We ran optB88-vdW//rev-vdW-DF2 on the deposition of solid Rh from RhH(CO)₄ vapor and 9/2 equiv of O₃ gas with release of 4 CO₂, 9/2 O₂ and 1/2 H₂O as gases (remark: this method missed its lab check, putting depositions too far uphill) and found that its reaction energy from total electronic energies is -17.75 eV, its free energy of reaction, ΔGr, at 200 °C and a partial pressure of 1 bar for each gas is -19.45 eV, its free energy of reaction, ΔGr, at 300 °C and a partial pressure of 1 bar for each gas is -19.85 eV and its free energy of reaction, ΔGr, at 400 °C and a partial pressure of 1 bar for each gas is -20.24 eV.
When the reaction Mo((CH3)3CN)2(N(CH3)2)2(g) + 8/3 O3(g) → Mo(s) + 2 CH3C(CH2)CH3(g) + 4 CO2(g) + 7 H2(g) + 2 N2(g) is calculated with r²SCAN+rVV10//rev-vdW-DF2 (remark: this method missed its lab check, putting depositions too far uphill), the reaction energy from total electronic energies is -16.01 eV, the free energy of reaction, ΔGr, at 200 °C and a partial pressure of 1 bar for each gas is -24.68 eV, the free energy of reaction, ΔGr, at 300 °C and a partial pressure of 1 bar for each gas is -26.17 eV and the free energy of reaction, ΔGr, at 400 °C and a partial pressure of 1 bar for each gas is -27.68 eV.
We ran r²SCAN+rVV10//rev-vdW-DF2 on the reaction Ru(cymene)(chd)(g) + 16 (CH3)2NNH2(g) → Ru(s) + 16 CH3NCH2(g) + 16 HCN(g) + 27 H2(g) (chd: 1,3-cyclohexadiene, cymene: p-cymene) (remark: this method missed its lab check, putting depositions too far uphill) and found that its reaction energy from total electronic energies is 35.33 eV, its free energy of reaction, ΔGr, at 200 °C and a partial pressure of 1 bar for each gas is -1.89 eV, its free energy of reaction, ΔGr, at 300 °C and a partial pressure of 1 bar for each gas is -8.00 eV and its free energy of reaction, ΔGr, at 400 °C and a partial pressure of 1 bar for each gas is -14.20 eV.
When 2 IrF₆ (g) + 15 AlH(CH₃)₂ (g) → Ir₂Al₉ (s) + 6 Al(CH₃)F₂ (g) + 9 CH₃ (g) + 15 CH₄ (g) is calculated with r²SCAN+rVV10//rev-vdW-DF2 (remark: this method missed its lab check, putting depositions too far uphill), the reaction energy from total electronic energies is -38.06 eV, the free energy of reaction, ΔGr, at 200 °C and a partial pressure of 1 bar for each gas is -42.77 eV, the free energy of reaction, ΔGr, at 300 °C and a partial pressure of 1 bar for each gas is -43.92 eV and the free energy of reaction, ΔGr, at 400 °C and a partial pressure of 1 bar for each gas is -45.01 eV.